{"compound": "Hf₄C₂SiGe", "space_group": "P-6m2, #187", "system": "neutral Ge_{C}, 32-site supercell", "method": "DFT-r2SCAN", "density of states within about 0.4 eV of the Fermi level [states/eV per atom]": 0.341}
{"compound": "Hf₂ZrNi₂Si₃", "space_group": "C2/m, #12", "system": "Ga_{Si} (next to 1 Hf, 3 Ni, 1 Si and 4 Zr), 8.33% Ga doping", "method": "r²SCAN+rVV10", "density of states within about 0.4 eV of the Fermi level [states/eV per atom]": 0.516}
{"compound": "Y₅Ge₃", "space_group": "Fmmm, #69", "system": "Zn_{Ge} (9-fold site), 1 of 12 replaced", "method": "DFT-HSE06", "density of states within about 0.4 eV of the Fermi level [states/eV per atom]": 0.673}
{"compound": "Sr₅InGa₅", "space_group": "P-6m2, #187", "system": "La_{Sr} (5-fold site), 1 of 15 replaced", "method": "DFT-PBEsol", "density of states within about 0.4 eV of the Fermi level [states/eV per atom]": 0.529}
{"compound": "Nb₃Mo₃CN₅", "space_group": "P3m1, #156", "system": "Si_{C}, 1 of 4 replaced", "method": "DFT-HSE06", "density of states within about 0.4 eV of the Fermi level [states/eV per atom]": 0.327}
{"compound": "Ti8Al2C3N3", "space_group": "P3m1", "method": "DFT (LDA)", "density of states within about 0.4 eV of the Fermi level [states/eV per atom]": 0.416}
{"compound": "NiCu₃Al₆", "space_group": "P3m1, #156", "system": "neutral Va_{Cu} (site 3 of 3), 30-site supercell", "method": "DFT (LDA)", "density of states within about 0.4 eV of the Fermi level [states/eV per atom]": 0.249}
{"compound": "hexagonal Ti₃Sn", "system": "Pt_{Sn}, 5.56% Pt doping", "method": "DFT-PBEsol", "remark": "doubtful: the average over energy may be far from the value at the Fermi level itself, and can even change the other way", "density of states within about 0.4 eV of the Fermi level [states/eV per atom]": 1.205}